Sn2Ge3C(100) [Imm2, No. 44], film thickness 5.8 Å by HISS (remark: doubtful: it includes the strain energy of another functional's geometry) → surface energy 0.83 J/m2
Mg3Ag2Ga4Al2(0001) [P-3m1, No. 164], film thickness 12.2 Å by DFT (r2SCAN) → surface energy 0.77 J/m2
VFe2Pt2(110) [C2/m, No. 12], film thickness 9.5 Å by DFT (r2SCAN) (remark: doubtful: it includes the strain energy of another functional's geometry) → surface energy 2.50 J/m2
WCo2Ni(100) [I-4m2, No. 119], film thickness 3.5 Å by hybrid DFT (HSE06) (remark: doubtful: it includes the strain energy of another functional's geometry) → surface energy 2.32 J/m2
YZrN2(110) [P4/mmm, No. 123], film thickness 9.4 Å by PET-OMat-S (machine-learned potential) → surface energy 0.97 J/m2
Al3As2Sb(100) [Pmn2_1, No. 31], film thickness 12.4 Å by DFT (PBEsol) → surface energy 0.69 J/m2
ordered Bi2S2.5Se0.5(010) [C2/m, No. 12], film thickness 4.0 Å by PET-OMat-S+D3(BJ) (machine-learned potential) → surface energy 0.35 J/m2
VNi2Ga(110) [Fm-3m, No. 225], film thickness 6.1 Å by DFT (r2SCAN) → surface energy 2.03 J/m2
MAX-phase V2GaC(10-10), film thickness 10.0 Å by hybrid DFT (HSE06) (remark: doubtful: it includes the strain energy of another functional's geometry) → surface energy 3.19 J/m2
TiV2Ru(110) [F-43m, No. 216], film thickness 4.2 Å by hybrid DFT (HSE06) (remark: doubtful: it includes the strain energy of another functional's geometry) → surface energy 2.54 J/m2
Pt2AuZn7(11-20) [P3m1, No. 156], film thickness 4.3 Å by vdW-DF3-opt1 (remark: doubtful: it includes the strain energy of another functional's geometry) → surface energy 1.00 J/m2
Sc4InBiN2 [P-6m2], (11-20) surface, 4.9 Å film by PET-MAD-S 1.6 (machine-learned potential) → surface energy 1.29 J/m2